Simulation summary

Formula	Space group	System	Functional	Remark	Result
a regular O atom (as a self-trapping site) near the interface of amorphous HfO2 on amorphous In3GaZn2O8	-	1.3 Å into the amorphous In3GaZn2O8 from interface 1, at a site bonded to 1 Hf + 2 In, Fermi level at the VBM of amorphous In3GaZn2O8	r2SCAN	one site in one model; not checked against measurements	relative formation energy at q = +2, referenced to the neutral site as built 1.47 eV; relative formation energy at q = 0, referenced to the neutral site as built 0.00 eV
polar orthorhombic ZrO₂ (space group Pca2_1) with 6.25% of the cations replaced by Al and 6.25% by Ta	-	(001) film at -2% biaxial strain, one quasi-random Zr28Al2Ta2O64 cell, uniform polarization reversal with oxygen crossing the cation planes, through Pbcm	LDA	not checked against measurements	activation barrier for ferroelectric switching 109.8 meV per formula unit; energy of the switched state relative to the initial state, with the dopant sites unchanged 1.0 meV per formula unit; ferroelectric polarization P_s along c, half of the total reversal 2P_s 70.7 μC cm⁻²
amorphous Al2O3 on amorphous InGaZnO4	-	O atom (bonded to 1 N at 1.31 Å and 1 Al at 1.80 Å with an angle of 125°; bonded to the added N; 2.8 Å into the amorphous Al2O3 from the interface) at an O vacancy with added N (charge +4; spin moment 1 μB; 1.5 Å into the amorphous Al2O3 from the interface) in a stack	HSE06 ΔSCF	atoms' shifts narrowly missed their lab check; one small model of the interface; the mean of any spin-split line; includes a wider rearrangement of the stack; an unsure alignment; atoms move off their sites	ΔBE(O 1s) vs. the interior mean of defect-free amorphous Al₂O₃ 2.22 eV
amorphous NbN with one Nb atom replaced by Ga	-	mean over sites	r2SCAN	not checked against measurements; a learned potential made the glass	substitution energy with bulk Ga and bulk Nb as reference states 2.28 eV
pristine (100) face of ZrN	-	ordered monolayer of the thiol C8H18S (R-SH → RS* + ½ H2, R = octyl), 3.82 molecules per nm², 2 per cell	optB88-vdW on rev-vdW-DF2 geometries	not checked against measurements; noisy by about 0.05 eV	bare-surface work function Φ_0 2.70 eV
4H-silicon carbide	#186	vanadium-on-silicon substitution adjacent to a silicon-site vacancy, on the hexagonal site of Si and the quasi-cubic site of Si, net spin 1 μB at charge -2 and 0 μB at charge -3	HISS + one-dimensional multiphonon theory with HSE06 coupling	the spin is unsure; a lower electronic state was found; may be a broken-symmetry spin state; such values missed their lab check badly, and real capture can be far faster	direct multiphonon-emission cross section for conduction-band electron capture at 300 K, q = -2 9.6e-22 cm²
adsorbed SiH₃CH₃ on the mixed Ru/Si-terminated (110) surface of CsCl-type RuSi with a precoverage of 7.2 Cl atoms per nm²	-	0.97 nm² cell	r²SCAN+rVV10//rev-vdW-DF2	the same calculation in rev-vdW-DF2 missed its lab check on clean surfaces; the layer rearranges into a higher form than its reference, and a lower one may exist	adsorption energy (negative values indicate binding) -1.06 eV
isolated Au adatom on Ru(0001) under 1.5% biaxial tensile strain	-	-	PBEsol	the same calculation in r2SCAN+rVV10 missed its lab check on metal adatoms	adsorption energy relative to the free atom (negative = bound) -3.721 eV
wurtzite aluminum nitride	-	beryllium-on-aluminum substitution adjacent to a beryllium-on-aluminum substitution, in its lowest form at each charge	DD-r²SCAN	the pair may not be bound; not checked against measurements	lowest principal elastic dipole moment at charge -2 and E_F = E_v (positive sign: defect expands the lattice) -21.6 eV; intermediate principal double-force moment of the defect (elastic dipole, positive = expansive), charge -2, Fermi level at the top of the valence band -2.5 eV; highest principal component of the elastic dipole tensor, P_max (charge state -2, Fermi level at the valence band maximum, positive for expansion of the host) -1.6 eV
α-quartz silica	-	aluminum-on-silicon substitution adjacent to a lithium interstitial, in its lowest form at each charge	HSE06	the supercell may bias an open shell's anisotropy; not checked against measurements	lowest principal elastic dipole moment at charge +1 and E_F = E_v (positive sign: defect expands the lattice) -1.4 eV; intermediate principal double-force moment of the defect (elastic dipole, positive = expansive), charge +1, Fermi level at the top of the valence band 3.2 eV; highest principal component of the elastic dipole tensor, P_max (charge state +1, Fermi level at the valence band maximum, positive for expansion of the host) 5.9 eV
Si(001)–SiO₂ interface model 3	-	O atom (bonded to 2 Si at 1.61 to 1.64 Å with an angle of 164°; 4.3 Å from the defect's centre; 0.6 Å into the amorphous SiO2 from the interface) at a Si vacancy with added 2 H (charge +2; 2.9 Å into the Si from the interface) in a stack	HSE06	one small model of the interface; atoms move off their sites	q_O (IAO, ground state) -0.89 e
elementary step *CH₃N(CH₃)CH₂C(CH₂)O → *CH₃N(CH₃)CHC(CH₂)O + *H on the Ni/Si-terminated (010) facet of NiSi in the cell setting with b < a < c	-	-	rev-vdW-DF2	-	length of the breaking C-H bond in the transition state 1.60 Å; magnitude of the imaginary vibrational wavenumber at the saddle point, slab kept rigid 515 cm^-1; net Bader charge of the adsorbate at the transition state -1.03 e; zero-point vibrational energy correction to the forward reaction barrier -0.20 eV
hafnon (hafnium silicate)	-	copper-on-hafnium substitution, net spin 2 μB at charge -1 and 1 μB at charge -2	r2SCAN	-	ΔQ (-1/-2) 2.73 amu^½ Å; largest atomic displacement between the -1 and -2 charge states 0.27 Å
β-gallium oxide	-	carbon interstitial, charge +4, no free-carrier scattering, 1e20 defects/cm³	r²SCAN + T-matrix and Boltzmann transport	this method missed its lab check on dopants that give free carriers; the defect's scattering is probably a little low; the longest shear waves are probably too slow	average phonon-defect relaxation rate 1/τ at 1 THz, force-constant change only 560 ns⁻¹
the reaction H2* + F* → HF* + H* on Ir(211) precovered with 14.6 F per nm²	-	1.09 nm² cell	harmonic transition-state theory on rev-vdW-DF2	this method missed its lab check on clean surfaces' barriers; the layer rearranges into a higher form than its reference, and a lower one may exist; the layer has a lower arrangement that the search missed; a lower minimum lies just before the saddle	log10 of the forward rate constant in site⁻¹ s⁻¹ at 200 °C and unit coverages 10.0; log10 of the forward rate constant in site⁻¹ s⁻¹ at 300 °C and unit coverages 9.8; log10 of the forward rate constant in site⁻¹ s⁻¹ at 400 °C and unit coverages 9.7
gas-phase dissociative ionization e⁻ + SiMe2(NHtBu) → SiMe(NHtBu) + CH3⁺ + 2 e⁻	-	-	CCSD(T)//ωB97X-D3(BJ)	not checked against measurements	E_th (thermochemical, 0 K) 11.77 eV
amorphous In-Ga-Zn-O (In:Ga:Zn = 1:3:6)	-	In atom (bonded to 6 O; 3.97 Å from the defect) at an O vacancy (charge +2; the missing O was bonded to 2 Ga and 1 Zn; nearest metals Ga at 2.0 Å, Zn at 2.5 Å, Zn at 3.1 Å, Ga at 3.2 Å and Zn at 3.4 Å)	r2SCAN	such values missed their lab check, which had only other elements; a learned potential made the glass; includes a lasting rearrangement of the glass	¹¹⁵In nuclear quadrupole coupling constant (C_Q) 155 MHz; asymmetry parameter of the nuclear quadrupole interaction 0.32
vitreous GeSe₂	-	one HCl molecule	r²SCAN on r²SCAN+rVV10 geometries	not checked against measurements; a learned potential made the glass; in some cells counted from a lower form of the glass	solution energy at the most stable site (relative to the free gas, negative if bound, median of 5 cells) -0.21 eV
TiSi2	P6222	(01-12) surface, C40 structure, 15.3 Å slab, relaxed in the 1×1 cell, cut between atomic planes 0.44 Å apart, with 1 Si per cell outermost on one side and 2 Si per cell on the other, on the side cut with 2 Si per cell outermost, for the Si atom 0.62 Å below the outermost atom	r2SCAN	r2SCAN probably overstates the clean faces' magnetism	atomic displacement along the outward surface normal from the bulk-truncated position -0.68 Å; magnitude of the lateral shift from the unrelaxed bulk position 1.09 Å; QTAIM atomic charge -0.35 e; nearest-neighbor Si-Si distance 2.321 Å
clean β-Si₃N₄(0001) surface	-	C atom (in C6H14NSi; bonded to 2 H and C, and to Si of the surface; C-C 1.54 Å, C-surface Si 1.89 Å) of reacted SiH3(NiPr2) (split into C6H14NSi (on N and Si), H (on Si) and 2 × H (on N)), coverage 0.67 per nm²	PBEsol ΔSCF on r²SCAN+rVV10 geometries	not checked against measurements; the surface is metastable, as it has a lower form; other products may be lower	C 1s core-level shift (CLS) from the line of C with bonds to 3 H and to C in gas-phase SiH₃(NiPr₂) -0.90 eV
amorphous indium zinc oxide with an atomic In:Zn ratio of 1:2	-	Zn atom (bonded to 4 O; 2.34 Å from the defect) at interstitial H (charge +1; as a hydroxyl; nearest metals Zn at 2.3 Å, Zn at 2.4 Å, In at 2.5 Å, Zn at 2.5 Å and Zn at 2.6 Å)	r2SCAN	such values missed their lab check; a learned potential made the glass	⁶⁷Zn quadrupolar coupling constant C_Q -12.9 MHz; asymmetry parameter of the nuclear quadrupole interaction 0.72
C (carbon)	#227	substitutional magnesium adjacent to a single vacancy, charge -2, spin 1, about D3d symmetry, nucleus: Mg with 6 C at 2.06 to 2.07 Å, part of the defect, 2.06 Å from the atom with the most spin	r²SCAN on HSE06 geometries	the isotropic part lacks core polarization	isotropic part of the ²⁵Mg hyperfine tensor 7.19 MHz; b(²⁵Mg) = (A∥ − a)/2 -0.15 MHz
gas-phase dissociation TiCl3(Me-amd)⁺ → TiCl2(Me-amd)⁺ + Cl	-	Me-amd: N,N'-dimethylacetamidinato	ωB97M-V//ωB97X-D3(BJ)	not checked against measurements	reaction energy for dissociation at 0 K 1.99 eV
bare Nb(110) facet	-	reaction WF6 → WF5* + F* (dissociative adsorption), 1.23 nm² cell	r²SCAN+rVV10	other bonds change too	ZPE contribution to the overall reaction energy, from the separated reactants to the product -0.02 eV
second intermediate in the cleavage of the W–O bond of the WO₃ cluster model WO₂(OH)-OWO₂OH by HF₂⁻ in aqueous solution	-	4 further explicit waters, etchant at 1 mol/L, a path on which the metal first binds the new group; at this point: with the bond whole and a new group other than water on the metal	ωB97M-V/SMD//B3LYP-D4	-	bond order (Wiberg) of the W–O linkage to the departing fragment 0.79; intrinsic atomic orbital partial charge on the central tungsten atom 2.12 e; IAO charge on the leaving O -0.82 e
first transition state for acid hydrolysis with H₃O⁺ of the Si-O bond between Si(OH)₂F and OSi(OH)₃ in a SiO₂ cluster model, in water	-	1 further explicit water, etchant at 1 mol/L, associative path; at this point: Si-O forms	ωB97M-V/SMD//B3LYP-D4	-	bond order (Wiberg) of the Si–O linkage to the departing fragment 0.70; intrinsic atomic orbital partial charge on the central silicon atom 1.98 e; IAO charge on the leaving O -1.02 e; WBI of the forming Si–O bond 0.22
amorphous In-Ga oxide (In:Ga = 2:1)	-	O atom (bonded to 3 In; 3.95 Å from the defect) at an O vacancy (charge 0; the missing O was bonded to 2 In and 1 Ga; nearest metals Ga at 1.6 Å, In at 2.0 Å, In at 2.6 Å, In at 3.1 Å and In at 3.4 Å)	HSE06 on r²SCAN geometries	such values missed their lab check; a learned potential made the glass	C_Q(¹⁷O) 5.86 MHz
lone tantalum adatom on suspended monolayer 1H-MoTe₂ with one oxygen dopant replacing an Te atom of the upper face	-	where it lands from below	r²SCAN+rVV10	-	Bader effective charge of Ta, positive for electron loss 0.64 e; Hirshfeld moment on Ta 2.73 μ_B; N↑ − N↓ 5 μ_B; shortest tantalum–tellurium distance 2.66 Å; shortest tantalum–molybdenum distance 3.33 Å
gas-phase formation of CrO₂(SiCl₃)Cl and HCl from CrO₂Cl₂ and SiHCl₃ by silylation	-	-	r²SCAN-D4//ωB97X-D3(BJ)	not checked against measurements; a species has a lower, rearranged form	ΔH_rxn at 298 K 73.9 kJ/mol
HfO₂ (hafnium oxide)	#137	scandium-on-hafnium substitution	r²SCAN with HSE06 band edges	less sure for a partly filled d or f shell; the host's gap may be too narrow; this method missed its lab check	(+1/−1) CTL above the VBM 1.40 eV; (+1/−1) CTL below the CBM 4.97 eV
zinc blende indium phosphide	-	chromium interstitial, in the growth that favours it most, with chemical potentials relative to the elements of -0.47 eV for Cr	r²SCAN+rVV10 with HSE06 band edges	a lower state may be missing; not checked against measurements	formation energy in the +2 charge state with the Fermi level at the valence band maximum 0.71 eV; formation energy in the +1 charge state with the Fermi level at the valence band maximum 0.89 eV; formation energy (E_F = E_g/2) 1.60 eV
aqueous-phase scission of the Si-N linkage of the cluster Si(OH)F₂-NHSiH₃ (model for Si3N4) by HO₂⁻, keeping the anion's O-O bond unbroken	-	3 further explicit waters, etchant at 1 mol/L, associative path	DLPNO-CCSD(T)/CBS//B3LYP-D4 plus ωB97M-V/SMD solvation	this method missed its lab check; in ωB97M-V/SMD it lies below a neighboring minimum, so is no barrier from that side	relative Gibbs energy of TS2 (hydrogen transfer, 25 °C, separated reactants as zero) 0.4 kJ/mol; ΔG‡ of TS4 (Si–N bond scission) measured from the separated reactants at 25 °C 5.6 kJ/mol